Formula & Symmetry & Theory & Result \\
\hline
Sc2Rh3Ga2 & C2/m & r2SCAN & plasma frequency 3.63 eV; r.m.s. Fermi speed 4.65 ×10⁵ m/s; product of electrical resistivity ρ and carrier mean free path λ 18.2 ×10⁻¹⁶ Ω m²; smallest principal plasma frequency 3.25 eV; ħω_p (max) 4.11 eV; best-axis ρλ 14.0 ×10⁻¹⁶ Ω m² \\
HgTl2S & R3m, no. 160 & r²SCAN+rVV10 & plasma frequency 1.44 eV; r.m.s. Fermi speed 4.91 ×10⁵ m/s; product of electrical resistivity ρ and carrier mean free path λ 122 ×10⁻¹⁶ Ω m²; smallest principal plasma frequency 1.24 eV; ħω_p (max) 1.79 eV; best-axis ρλ 90.6 ×10⁻¹⁶ Ω m² \\
La2Rh2Sn3 & C2/m, no. 12 & r2SCAN & plasma frequency 3.47 eV; r.m.s. Fermi speed 4.13 ×10⁵ m/s; product of electrical resistivity ρ and carrier mean free path λ 18.2 ×10⁻¹⁶ Ω m²; smallest principal plasma frequency 2.89 eV; ħω_p (max) 4.19 eV; best-axis ρλ 13.1 ×10⁻¹⁶ Ω m² \\
Sc4BBi2 & I4/mmm, no. 139 & r2SCAN & plasma frequency 2.20 eV; r.m.s. Fermi speed 2.45 ×10⁵ m/s; product of electrical resistivity ρ and carrier mean free path λ 27.3 ×10⁻¹⁶ Ω m²; smallest principal plasma frequency 1.97 eV; ħω_p (max) 2.30 eV; best-axis ρλ 26.2 ×10⁻¹⁶ Ω m² \\
Sr4Pd4Si & P42/n, no. 86 & r2SCAN & plasma frequency 2.47 eV; r.m.s. Fermi speed 3.71 ×10⁵ m/s; product of electrical resistivity ρ and carrier mean free path λ 31.6 ×10⁻¹⁶ Ω m²; smallest principal plasma frequency 2.44 eV; ħω_p (max) 2.49 eV; best-axis ρλ 31.2 ×10⁻¹⁶ Ω m² \\
Ta6FeIn & Pm-3, no. 200 & r2SCAN & plasma frequency 3.16 eV; r.m.s. Fermi speed 2.69 ×10⁵ m/s; product of electrical resistivity ρ and carrier mean free path λ 14.6 ×10⁻¹⁶ Ω m² \\
Zr3Ta2C5 & R-3m & r2SCAN & plasma frequency 5.02 eV; r.m.s. Fermi speed 6.83 ×10⁵ m/s; product of electrical resistivity ρ and carrier mean free path λ 14.1 ×10⁻¹⁶ Ω m² \\
VPd4Pt4 & I4/mmm, no. 139 & r2SCAN & plasma frequency 4.72 eV; r.m.s. Fermi speed 3.22 ×10⁵ m/s; product of electrical resistivity ρ and carrier mean free path λ 8.28 ×10⁻¹⁶ Ω m²; smallest principal plasma frequency 4.50 eV; ħω_p (max) 4.82 eV; best-axis ρλ 8.05 ×10⁻¹⁶ Ω m² \\
Mo3NiB3 & Cmcm, no. 63 & r2SCAN & plasma frequency 3.83 eV; r.m.s. Fermi speed 4.03 ×10⁵ m/s; product of electrical resistivity ρ and carrier mean free path λ 14.7 ×10⁻¹⁶ Ω m²; smallest principal plasma frequency 3.52 eV; ħω_p (max) 3.99 eV; best-axis ρλ 13.7 ×10⁻¹⁶ Ω m² \\
AlCr2Te4 & Fd-3m, no. 227 & r²SCAN+rVV10 & plasma frequency 2.07 eV; r.m.s. Fermi speed 3.69 ×10⁵ m/s; product of electrical resistivity ρ and carrier mean free path λ 46.3 ×10⁻¹⁶ Ω m²; transport spin polarization Pt 72 % \\
MgAgZnAl2 & I4mm, no. 107 & r2SCAN & plasma frequency 7.14 eV; r.m.s. Fermi speed 9.65 ×10⁵ m/s; product of electrical resistivity ρ and carrier mean free path λ 9.91 ×10⁻¹⁶ Ω m²; smallest principal plasma frequency 5.84 eV; ħω_p (max) 7.70 eV; best-axis ρλ 8.85 ×10⁻¹⁶ Ω m² \\
LaCu9Zn2 & I41/amd & r2SCAN & plasma frequency 3.92 eV; r.m.s. Fermi speed 4.26 ×10⁵ m/s; product of electrical resistivity ρ and carrier mean free path λ 15.0 ×10⁻¹⁶ Ω m²; smallest principal plasma frequency 3.57 eV; ħω_p (max) 4.55 eV; best-axis ρλ 11.9 ×10⁻¹⁶ Ω m² \\
Ca3Ag2Zn4 & C2/m, no. 12 & r2SCAN & plasma frequency 4.51 eV; r.m.s. Fermi speed 5.78 ×10⁵ m/s; product of electrical resistivity ρ and carrier mean free path λ 15.5 ×10⁻¹⁶ Ω m²; smallest principal plasma frequency 3.01 eV; ħω_p (max) 5.25 eV; best-axis ρλ 11.9 ×10⁻¹⁶ Ω m² \\
Zr4AgIn5 & P4/mmm, no. 123 & r2SCAN & plasma frequency 4.47 eV; r.m.s. Fermi speed 5.55 ×10⁵ m/s; product of electrical resistivity ρ and carrier mean free path λ 14.6 ×10⁻¹⁶ Ω m²; smallest principal plasma frequency 3.32 eV; ħω_p (max) 4.95 eV; best-axis ρλ 12.0 ×10⁻¹⁶ Ω m² \\
CaYIrPd & F-43m, no. 216 & r2SCAN & plasma frequency 1.93 eV; r.m.s. Fermi speed 4.66 ×10⁵ m/s; product of electrical resistivity ρ and carrier mean free path λ 64.7 ×10⁻¹⁶ Ω m² \\
W2C & Pbcn & r2SCAN & plasma frequency 4.91 eV; r.m.s. Fermi speed 4.99 ×10⁵ m/s; product of electrical resistivity ρ and carrier mean free path λ 11.0 ×10⁻¹⁶ Ω m²; smallest principal plasma frequency 4.25 eV; ħω_p (max) 5.24 eV; best-axis ρλ 9.72 ×10⁻¹⁶ Ω m² \\
HfPt2Al3 & Pmc21, no. 26 & r2SCAN & plasma frequency 3.44 eV; r.m.s. Fermi speed 4.50 ×10⁵ m/s; product of electrical resistivity ρ and carrier mean free path λ 19.7 ×10⁻¹⁶ Ω m²; smallest principal plasma frequency 3.02 eV; ħω_p (max) 4.07 eV; best-axis ρλ 14.2 ×10⁻¹⁶ Ω m² \\
LaPtZn2 & Cmcm, no. 63 & r2SCAN & plasma frequency 3.74 eV; r.m.s. Fermi speed 4.95 ×10⁵ m/s; product of electrical resistivity ρ and carrier mean free path λ 18.5 ×10⁻¹⁶ Ω m²; smallest principal plasma frequency 2.92 eV; ħω_p (max) 4.61 eV; best-axis ρλ 12.9 ×10⁻¹⁶ Ω m² \\
Pd6Pt2Au3 & P-1 & r2SCAN & plasma frequency 4.27 eV; r.m.s. Fermi speed 3.39 ×10⁵ m/s; product of electrical resistivity ρ and carrier mean free path λ 12.1 ×10⁻¹⁶ Ω m²; smallest principal plasma frequency 4.07 eV; ħω_p (max) 4.54 eV; best-axis ρλ 11.6 ×10⁻¹⁶ Ω m² \\
SrCaPd5As2 & P4/mmm, no. 123 & r2SCAN & plasma frequency 4.35 eV; r.m.s. Fermi speed 6.16 ×10⁵ m/s; product of electrical resistivity ρ and carrier mean free path λ 17.2 ×10⁻¹⁶ Ω m²; smallest principal plasma frequency 4.22 eV; ħω_p (max) 4.41 eV; best-axis ρλ 16.5 ×10⁻¹⁶ Ω m² \\
Sc3IrGa5 & Amm2 & r2SCAN & plasma frequency 2.56 eV; r.m.s. Fermi speed 3.69 ×10⁵ m/s; product of electrical resistivity ρ and carrier mean free path λ 29.7 ×10⁻¹⁶ Ω m²; smallest principal plasma frequency 1.69 eV; ħω_p (max) 3.52 eV; best-axis ρλ 17.5 ×10⁻¹⁶ Ω m² \\
LaCu4Ga & Cmmm, no. 65 & r2SCAN & plasma frequency 4.98 eV; r.m.s. Fermi speed 5.56 ×10⁵ m/s; product of electrical resistivity ρ and carrier mean free path λ 11.8 ×10⁻¹⁶ Ω m²; smallest principal plasma frequency 4.24 eV; ħω_p (max) 5.48 eV; best-axis ρλ 10.1 ×10⁻¹⁶ Ω m² \\
RhGa2Sn & Cmcm, no. 63 & r2SCAN & plasma frequency 4.64 eV; r.m.s. Fermi speed 7.09 ×10⁵ m/s; product of electrical resistivity ρ and carrier mean free path λ 16.7 ×10⁻¹⁶ Ω m²; smallest principal plasma frequency 4.06 eV; ħω_p (max) 5.54 eV; best-axis ρλ 11.8 ×10⁻¹⁶ Ω m² \\
Cr2NiRh5 & I4/mmm, no. 139 & r2SCAN & plasma frequency 6.31 eV; r.m.s. Fermi speed 4.25 ×10⁵ m/s; product of electrical resistivity ρ and carrier mean free path λ 5.73 ×10⁻¹⁶ Ω m²; smallest principal plasma frequency 6.18 eV; ħω_p (max) 6.38 eV; best-axis ρλ 5.58 ×10⁻¹⁶ Ω m² \\
NaPuBe2H8 & P-3, no. 147 & r2SCAN & plasma frequency 0.28 eV; r.m.s. Fermi speed 1.28 ×10⁵ m/s; smallest principal plasma frequency 0.10 eV; ħω_p (max) 0.34 eV; best-axis ρλ 775 ×10⁻¹⁶ Ω m²; transport spin polarization Pt 100 % \\
La3Pd4Al2 & C2/m & r2SCAN & plasma frequency 3.16 eV; r.m.s. Fermi speed 3.74 ×10⁵ m/s; product of electrical resistivity ρ and carrier mean free path λ 20.1 ×10⁻¹⁶ Ω m²; smallest principal plasma frequency 2.53 eV; ħω_p (max) 3.86 eV; best-axis ρλ 15.4 ×10⁻¹⁶ Ω m² \\
LaY3Pd2 & Pmc21, no. 26 & r2SCAN & plasma frequency 2.13 eV; r.m.s. Fermi speed 2.20 ×10⁵ m/s; product of electrical resistivity ρ and carrier mean free path λ 26.3 ×10⁻¹⁶ Ω m²; smallest principal plasma frequency 1.76 eV; ħω_p (max) 2.58 eV; best-axis ρλ 19.6 ×10⁻¹⁶ Ω m² \\
Ti6Co2Pt & Immm, no. 71 & r2SCAN & plasma frequency 1.70 eV; r.m.s. Fermi speed 1.39 ×10⁵ m/s; product of electrical resistivity ρ and carrier mean free path λ 26.3 ×10⁻¹⁶ Ω m²; smallest principal plasma frequency 1.24 eV; ħω_p (max) 2.11 eV; best-axis ρλ 19.6 ×10⁻¹⁶ Ω m² \\
RhPdIn2 & P4/mmm, no. 123 & r2SCAN & plasma frequency 5.79 eV; r.m.s. Fermi speed 6.63 ×10⁵ m/s; product of electrical resistivity ρ and carrier mean free path λ 11.6 ×10⁻¹⁶ Ω m²; smallest principal plasma frequency 5.16 eV; ħω_p (max) 6.89 eV; best-axis ρλ 9.06 ×10⁻¹⁶ Ω m² \\
ZrTi4S8 & R-3m & r2SCAN & plasma frequency 2.84 eV; r.m.s. Fermi speed 3.32 ×10⁵ m/s; product of electrical resistivity ρ and carrier mean free path λ 23.0 ×10⁻¹⁶ Ω m²; smallest principal plasma frequency 2.10 eV; ħω_p (max) 3.14 eV; best-axis ρλ 18.9 ×10⁻¹⁶ Ω m² \\
Nb5Ir4Ga & P4/mmm & r2SCAN & plasma frequency 5.89 eV; r.m.s. Fermi speed 5.29 ×10⁵ m/s; product of electrical resistivity ρ and carrier mean free path λ 7.99 ×10⁻¹⁶ Ω m²; smallest principal plasma frequency 4.91 eV; ħω_p (max) 6.33 eV; best-axis ρλ 6.63 ×10⁻¹⁶ Ω m² \\
SrNiPu2N4 & Cmcm, no. 63 & r2SCAN & plasma frequency 1.24 eV; r.m.s. Fermi speed 1.54 ×10⁵ m/s; product of electrical resistivity ρ and carrier mean free path λ 53.1 ×10⁻¹⁶ Ω m²; smallest principal plasma frequency 0.54 eV; ħω_p (max) 1.74 eV; best-axis ρλ 28.2 ×10⁻¹⁶ Ω m² \\